Computed values

compound	case	functional	remark	electronic DOS in a window of about ±0.4 eV centered on the Fermi energy [states/eV per atom]	spin polarization P close to the Fermi level [%]	total spin moment per cell [Bohr magnetons]
honeycomb Na2IrO3	Al dopant on an Ir site, Al doping level: 16.7%	PBEsol	doubtful	0.444	-32.09	5.236